Computed values

* β-Si<sub>3</sub>N<sub>4</sub>(0001) slab carrying 6.0 OH and 6.0 NH surface groups per nm², reaction O-H* + HfCl4 → O-HfCl3* + HCl, 1.50 nm² surface unit cell, gas-phase pressure of 10 Pa: transition-state theory on HSE06-D3(BJ)//r²SCAN+rVV10 (remark: not checked against measurements; the slab has a lower form) Arrhenius activation energy of desorption of the gaseous product (250 °C) 0.32 eV, log10 of the rate constant of desorption of the gaseous product in s⁻¹ (250 °C) 11.6
* a-SiO<sub>2</sub> (4.1 OH/nm²), reaction Ru(tmm)(CO)3 → Ru(tmm)(CO)2* + CO (Ru(tmm)(CO)3 = tricarbonyl(trimethylenemethane)ruthenium) at a full inhibitor layer of butanoic acid (bound by nPrCOOH + OH* → C4H7O2* + H2O; 3.4 per nm²), 1.45 nm² surface unit cell, gas-phase pressure of 10 Pa: transition-state theory on optB88-vdW//r²SCAN+rVV10 (remark: not checked against measurements; one patch of a glass that a learned potential made; the separated products may be too high; the slab has a lower form; with estimated vibrations) Arrhenius activation energy of desorption of the gaseous product (250 °C) 0.38 eV, log10 of the rate constant of desorption of the gaseous product in s⁻¹ (250 °C) 11.5
* a-HfO<sub>2</sub> (6.7 OH/nm²), reaction [C5H7O2]* + Ru(tmm)(CO)3 → [C5H7O2]Ru(tmm)(CO)2* + CO (Ru(tmm)(CO)3 = tricarbonyl(trimethylenemethane)ruthenium) at a full inhibitor layer of acetylacetone (enol) (bound by Hacac + OH* → C5H7O2* + H2O; 3.3 per nm²), less one molecule per cell,, 1.19 nm² surface unit cell, gas-phase pressure of 10 Pa: transition-state theory on HSE06-D3(BJ)//r²SCAN+rVV10 (remark: not checked against measurements; one patch of a glass that a learned potential made; with estimated vibrations) Arrhenius activation energy of desorption of the gaseous product (250 °C) 0.13 eV, log10 of the rate constant of desorption of the gaseous product in s⁻¹ (250 °C) 12.6